With PBEsol, we obtain for intermetallic CoPt₂Ni₃ (P3m1, trigonal) (remark: without LO-TO splitting) a highest zone-center phonon frequency of 287 cm⁻¹.
With PBEsol, we obtain for intermetallic LaRhGa (P-62m, hexagonal) (remark: without LO-TO splitting) a highest zone-center phonon frequency of 192 cm⁻¹.
Calculations on Sn₂MnO₂Cl₂ (C2/m, monoclinic) with rVV10 (remark: not the ground state; without LO-TO splitting) yield a highest zone-center phonon frequency of 441 cm⁻¹.
Calculations on Y3Pt2AgIn3 (P-62m) with MACE-MPA-0 (machine-learned potential) (remark: without LO-TO splitting) yield a highest zone-center phonon frequency of 157 cm⁻¹.
Calculations on intermetallic Fe₆Co (I4/mmm, tetragonal) with PBEsol (remark: without LO-TO splitting) yield a highest zone-center phonon frequency of 313 cm⁻¹.
Calculations on cobalt platinum germanide (CoPtGe₄) (R-3m, rhombohedral) with PBEsol (remark: without LO-TO splitting) yield a highest zone-center phonon frequency of 255 cm⁻¹.
Calculations on intermetallic MgPt₈ (I4/mmm, tetragonal) with PET-OMAD-S (machine-learned potential) (remark: without LO-TO splitting) yield a highest zone-center phonon frequency of 300 cm⁻¹.
With PBEsol, we obtain for intermetallic Co₃Ag₂Cu₂ (I4mm, tetragonal) (remark: without LO-TO splitting) a highest zone-center phonon frequency of 278 cm⁻¹.
Calculations on Zn₂Hg₃Se₂Te₃ (Cm, monoclinic) with PET-OMAD-S (machine-learned potential) (remark: without LO-TO splitting) yield a highest zone-center phonon frequency of 200 cm⁻¹.
With PET-OMAD-S (machine-learned potential), we obtain for scandium gallium aluminum nitride (Sc₄GaAlN₂) (P-6m2, hexagonal) (remark: without LO-TO splitting) a highest zone-center phonon frequency of 484 cm⁻¹.
With PET-OMat-S (machine-learned potential), we obtain for intermetallic SrAuAg (Pnma, orthorhombic) (remark: without LO-TO splitting) a highest zone-center phonon frequency of 130 cm⁻¹.
Calculations on Fe₂La₃B₂N₃ (I4/mmm, tetragonal) with PET-OMat-S (machine-learned potential) (remark: without LO-TO splitting) yield a highest zone-center phonon frequency of 889 cm⁻¹.